Simulation summary

Si22C22O33H66 model of organosilicate glass (SiCOH) with a methyl-to-silicon ratio of 1, reaction Si-O + HBr → Si-Br + H-O of one molecule with one Si-O bond, at one 1.64 Å bond picked for a low transition state, with the attacked Si bonded to O at 1.62, O at 1.64, O at 1.65 and C at 1.84 Å, and the leaving O to 2 Si at an angle of 127° to the bond
functional: rev-vdW-DF2 on r2SCAN+rVV10 geometries
remark: not checked against measurements; the glass is a bond-switching model
initial-state energy (molecule next to the bond) referenced to the free gas and the bare glass: -0.50 eV

BPSG oxide with atomic ratios B/Si = 3/14 and P/Si = 2/14 (simulation cell Si28B6P4O75), reaction P=O + H2O → P(OH)-OH of one molecule with one P=O bond, single site picked for low TS energy, d(P=O) = 1.45 Å, attacked P coordination 4 O, double-bond O coordination 1 P
functional: r2SCAN on r2SCAN+rVV10 geometries
remark: not checked against measurements; the glass is a bond-switching model; other bonds change too
initial-state energy (molecule next to the bond) referenced to the free gas and the bare glass: 0.15 eV

hydrogenated amorphous silicon, with 10% H (modelled as H12Si108), reaction Si-H + HF → Si-F + H2 of one molecule with one Si-H bond, at one 1.5 Å bond picked as typical, with the attacked Si bonded to H at 1.50, Si at 2.30, Si at 2.30 and Si at 2.36 Å, and the leaving H to 1 Si
functional: rev-vdW-DF2 on r2SCAN+rVV10 geometries
remark: not checked against measurements; a learned potential made the glass; some cells of the glass have a lower form
initial-state energy (molecule next to the bond) referenced to the free gas and the bare glass: -0.40 eV

Si32C16O48H32 model of organosilicate glass (SiCOH) in which one bridge in four is CH2, reaction Si-C + HF → Si-F + H-C of one molecule with one Si-C bond, one site picked for a low-lying TS, d(Si–C) = 1.85 Å, attacked Si bound to 2 O + 2 C, leaving C to 2 H + 2 Si, ∠Si–C–X = 107°, 108°, 120°
functional: r2SCAN+rVV10
remark: not checked against measurements; the glass is a bond-switching model
initial-state energy (molecule next to the bond) referenced to the free gas and the bare glass: -0.54 eV

a-HfSiO4, reaction Hf-O + H2 → Hf-H + H-O of one molecule with one Hf-O bond, one bond selected for low ETS, r = 2.1 Å, CN(attacked Hf) = 5 O, CN(leaving O) = 3 Hf, θ(Hf–O–Hf) = 97° and 108° relative to the bond
functional: r2SCAN on r2SCAN+rVV10 geometries
remark: not checked against measurements; a learned potential made the glass; the search is unsure in glasses with a metal
initial-state energy (molecule next to the bond) referenced to the free gas and the bare glass: 0.05 eV

hydrogenated amorphous silicon carbonitride (SiCN:H) with 21% H (modelled as Si46N32C26H28), reaction Si-C + NH3 → Si-NH2 + H-C of one molecule with one Si-C bond, at one 1.92 Å bond picked for a low transition state, with the attacked Si bonded to 1 H, 1 N and 2 C, and the leaving C to 1 H and 3 Si at angles of 97°, 112° and 133° to the bond
functional: PBE0-D3(BJ) on r2SCAN+rVV10 geometries
remark: not checked against measurements; the glass is a bond-switching model; this glass's gap and easiest reactions may be those of defects
initial-state energy (molecule next to the bond) referenced to the free gas and the bare glass: -0.58 eV

hydrogenated amorphous silicon carbon nitride (SiCN:H) with 39 at.% H (model composition Si36N22C28H54), reaction Si-H + HCl → Si-Cl + H2 of one molecule with one Si-H bond, reaction at Si having 1 Si–H, 2 Si–N and 1 Si–C bonds, cleaving a representative 1.49 Å bond to H that is coordinated to 1 Si
functional: PBE0-D3(BJ) on r2SCAN+rVV10 geometries
remark: not checked against measurements; the glass is a bond-switching model
initial-state energy (molecule next to the bond) referenced to the free gas and the bare glass: -0.34 eV

organosilicate glass (SiCOH) with CH3/Si = 1/3 (Si30C10O55H30 model), reaction Si-CH3 + HCl → Si-Cl + CH4 of one molecule with one Si-CH3 bond, at a typical Si–C linkage of 1.84 Å, target Si bonded to 3 O and 1 C, leaving C to 3 H and 1 Si, with Si–C–X angles of 107°, 113° and 114°
functional: PBE0-D3(BJ) on r2SCAN+rVV10 geometries
remark: not checked against measurements; the glass is a bond-switching model
initial-state energy (molecule next to the bond) referenced to the free gas and the bare glass: -0.41 eV

a-Si4O5N2, reaction Si-N + H2O → Si-OH + H-N of one molecule with one Si-N bond, attack at Si bearing 2 O and 2 N, one 1.73 Å bond chosen as representative, leaving N attached to 3 Si with its other bonds 131° and 131° from it
functional: r2SCAN on r2SCAN+rVV10 geometries
remark: not checked against measurements; a learned potential made the glass
initial-state energy (molecule next to the bond) referenced to the free gas and the bare glass: -0.48 eV

hydrogenated a-SiC containing 42 atom % H (Si40C44H60 supercell), reaction Si-Si + NH3 → Si-NH2 + H-Si of one molecule with one Si-Si bond, single site chosen for a low-energy TS: bond length 2.47 Å, Si under attack bound to 3 C and 1 Si, departing Si bound to 3 C and 1 Si with angles of 101°, 110° and 119° to that bond
functional: r2SCAN on r2SCAN+rVV10 geometries
remark: not checked against measurements; the glass is a bond-switching model
initial-state energy (molecule next to the bond) referenced to the free gas and the bare glass: 1.00 eV

boron-doped amorphous silica (4 B per 15 Si, Si30B8O72 supercell), reaction B-O + HF → B-F + H-O of one molecule with one B-O bond, single site chosen for a low-energy product: bond length 1.38 Å, B under attack with 3 O neighbors, departing O with 2 B neighbors and a bond angle of 130°
functional: rev-vdW-DF2 on r2SCAN+rVV10 geometries
remark: not checked against measurements; the glass is a bond-switching model
initial-state energy (molecule next to the bond) referenced to the free gas and the bare glass: -0.34 eV

fluorinated silicate glass (SiOF) containing 7 at.% F (Si36F8O68 cell), reaction Si-O + HF → Si-F + H-O of one molecule with one Si-O bond, representative scissile bond of 1.63 Å, attacked Si center 4-fold coordinated by O, departing O 2-fold by Si with a bond angle of 130°
functional: r2SCAN on r2SCAN+rVV10 geometries
remark: not checked against measurements; the glass is a bond-switching model
initial-state energy (molecule next to the bond) referenced to the free gas and the bare glass: 0.16 eV

a-HfO2, reaction Hf-O + H2 → Hf-H + H-O of one molecule with one Hf-O bond, single site chosen for a low-energy product: bond length 1.91 Å, Hf under attack with 6 O neighbors, departing O with 2 Hf neighbors and a bond angle of 140°
functional: r2SCAN+rVV10
remark: not checked against measurements; a learned potential made the glass; other bonds change too; the search is unsure in glasses with a metal
initial-state energy (molecule next to the bond) referenced to the free gas and the bare glass: 0.83 eV

a-Si3N4, reaction Si-N + H2 → Si-H + H-N of one molecule with one Si-N bond, one bond selected for low ETS, r = 1.79 Å, CN(attacked Si) = 4 N, CN(leaving N) = 3 Si, θ(Si–N–Si) = 108° and 123° relative to the bond
functional: r2SCAN+rVV10
remark: not checked against measurements; a learned potential made the glass
initial-state energy (molecule next to the bond) referenced to the free gas and the bare glass: 0.85 eV

a-CaMgSi2O6, reaction Ca-O + H2O → Ca-OH + H-O of one molecule with one Ca-O bond, at one 2.24 Å bond picked for a low transition state, with the attacked Ca bonded to 5 O, and the leaving O to 1 Si, 1 Mg and 1 Ca at angles of 99° and 107° to the bond
functional: r2SCAN on r2SCAN+rVV10 geometries
remark: not checked against measurements; a learned potential made the glass; other bonds change too; the search is unsure in glasses with a metal
initial-state energy (molecule next to the bond) referenced to the free gas and the bare glass: -0.60 eV

amorphous SiOCN (hydrogen content 11 at.%, cell composition Si40O40N18C10H14), reaction Si-C + H2 → Si-H + H-C of one molecule with one Si-C bond, at one 1.99 Å bond picked for a low transition state, with the attacked Si bonded to 2 O, 1 N and 1 C, and the leaving C to 4 Si at angles of 101°, 109° and 119° to the bond
functional: r2SCAN+rVV10
remark: not checked against measurements; the glass is a bond-switching model
initial-state energy (molecule next to the bond) referenced to the free gas and the bare glass: -0.14 eV